Compound & Symmetry & Case & Functional & Remark & Electron affinity χ [eV] \\
\hline
C$_{8}$H$_{8}$BF$_{2}$LiN$_{2}$O$_{4}$ & P2$_{1}$/m & (100) facet, top layer F (out of C$_{2}$F), then B, O$_{2}$F, 2 C, 2 H, 2 O, 2 H, 2 H, 2 C, Li, 2 C (out of C$_{2}$F) and C$_{2}$H$_{2}$, from the bulk band edges & r2SCAN+rVV10 & - & 4.24 \\
C$_{12}$H$_{12}$Dy$_{2}$N$_{2}$O$_{16}$ & P-1 & (100) facet, top layer H (out of CH), then H (out of HN), H, a half-occupied layer of O, N (out of HN), C, C, CHO (out of CH$_{2}$O) and 2 O, from the bulk band edges & HSE06 hybrid DFT & 4f levels left out & 1.74 \\
Ba$_{4}$Si$_{3}$Br$_{2}$ & P2$_{1}$/c & (100) facet, top layer Br, then Br and Ba, from the bulk band edges & r2SCAN+rVV10 & - & 3.40 \\
indium monosulfide & Pnnm & (010) facet, top layer S, then In, from the bulk band edges & HSE06 hybrid DFT & - & 4.89 \\
ordered AgGa$_{0.5}$Al$_{0.5}$Se$_{2}$ & I-4 & (110) facet, top layer Se, then AgAl, from the bulk band edges & HSE06 hybrid DFT & - & 4.33 \\
CuAu-ordered GaAlN2 & P-4m2 & (100) surface, ending in AlN over GaN, from the bulk band edges & r2SCAN meta-GGA & - & 2.72 \\
MnC₆O₆N₂H₆S₂F₆ (021) surface & P-1, no. 2 & outermost layer ON, subsurface F, from the bulk band edges & r2SCAN+U+rVV10 & - & 2.38 \\
BaCoN3 & C2/m & (11-1) surface, ending in N over N and N, from the bulk band edges & HSE06 hybrid DFT & - & 1.57 \\